Calculated properties

Calculations on the gas-phase dissociative electron attachment e⁻ + In(OMe) → In⁻ + OCH3 with B2GP-PLYP-D3(BJ)//ωB97X-D3(BJ) (remark: not checked against measurements; an atom's spin-orbit lowering may be too small) yield a thermochemical threshold energy at 0 K of 3.25 eV. Calculations on the MoBr2⁻ + O dissociation channel of electron attachment to an isolated MoOBr2 molecule with B2GP-PLYP-D3(BJ)//ωB97X-D3(BJ) (remark: not checked against measurements) yield a thermochemical threshold energy at 0 K of 4.33 eV. With B2GP-PLYP-D3(BJ)//ωB97X-D3(BJ), we obtain for the gas-phase dissociative ionization e⁻ + Zr(NHMe)(OMe)3 → Zr(NHMe)(OMe)2 + OCH3⁺ (rearranged) + 2 e⁻ (remark: not checked against measurements) a thermochemical threshold energy at 0 K of 12.09 eV. Calculations on the gas-phase dissociative ionization e⁻ + SnCl2(py) → SnCl(py)⁺ + Cl + 2 e⁻ (py: pyridine) with B2GP-PLYP-D3(BJ)//ωB97X-D3(BJ) (remark: not checked against measurements) yield a thermochemical threshold energy at 0 K of 9.76 eV. With B2GP-PLYP-D3(BJ)//ωB97X-D3(BJ), we obtain for the gas-phase dissociative ionization e⁻ + ZrCpH → ZrH⁺ + Cp + 2 e⁻ (remark: not checked against measurements) a thermochemical threshold energy at 0 K of 11.46 eV. Calculations on the BrF4⁻ + F dissociation channel of electron attachment to an isolated BrF5 molecule with r2SCAN-D4//ωB97X-D3(BJ) (remark: not checked against measurements) yield a thermochemical threshold energy at 0 K of -2.68 eV. With PBE0-D3(BJ)//ωB97X-D3(BJ), we obtain for the gas-phase ion-pair formation e⁻ + Al(C5Me5)Me → AlMe⁺ + C5Me5⁻ + e⁻ (remark: not checked against measurements) a thermochemical threshold energy at 0 K of 8.42 eV. With ωB97M-V//ωB97X-D3(BJ), we obtain for the gas-phase reaction e + FeOCl2 → FeCl2 + O⁺ + 2e (remark: not checked against measurements; the double hybrid and the other functionals disagree) a thermochemical threshold energy at 0 K of 15.60 eV. With PBE0-D3(BJ)//ωB97X-D3(BJ), we obtain for the gas-phase dissociative electron attachment e⁻ + SnH2(tBu) → SnH(tBu)⁻ + H (remark: not checked against measurements) a thermochemical threshold energy at 0 K of 0.90 eV. Calculations on the gas-phase dissociative ionization e⁻ + Si(CH2tBu)Cl3 → Si(CH2tBu)Cl2⁺ + Cl + 2 e⁻ with PBE0-D3(BJ)//ωB97X-D3(BJ) (remark: not checked against measurements) yield a thermochemical threshold energy at 0 K of 11.50 eV. With B2GP-PLYP-D3(BJ)//ωB97X-D3(BJ), we obtain for the gas-phase ion-pair formation e⁻ + AlCl2(NHMe) → AlCl(NHMe)⁺ + Cl⁻ + e⁻ (remark: not checked against measurements) a thermochemical threshold energy at 0 K of 8.68 eV. Calculations on the InCl2⁺ + SiH3O + 2e⁻ channel in electron ionization of gas-phase InCl2(OSiH3) with PBE0-D3(BJ)//ωB97X-D3(BJ) (remark: not checked against measurements) yield a thermochemical threshold energy at 0 K of 11.60 eV. With CCSD(T)//ωB97X-D3(BJ), we obtain for the gas-phase reaction e + SiCl2BrI → SiCl2Br + I⁺ + 2e (remark: not checked against measurements) a thermochemical threshold energy at 0 K of 13.27 eV. Calculations on the gas-phase dissociative ionization e⁻ + PtOCl2 → PtOCl⁺ + Cl + 2 e⁻ with ωB97M-V//ωB97X-D3(BJ) (remark: not checked against measurements; a ground state's spin is unsure) yield a thermochemical threshold energy at 0 K of 12.61 eV. With ωB97M-V//ωB97X-D3(BJ), we obtain for the gas-phase ion-pair formation e⁻ + Ir(hfac)(CO)2 → Ir(hfac)(CO)⁻ + CO⁺ + e⁻ (hfac: hexafluoroacetylacetonato) (remark: not checked against measurements) a thermochemical threshold energy at 0 K of 14.61 eV. With CCSD(T)//ωB97X-D3(BJ), we obtain for the gas-phase dissociative ionization e⁻ + Te(SiMe3)F → Te(SiMe3)⁺ + F + 2 e⁻ (remark: not checked against measurements) a thermochemical threshold energy at 0 K of 11.39 eV.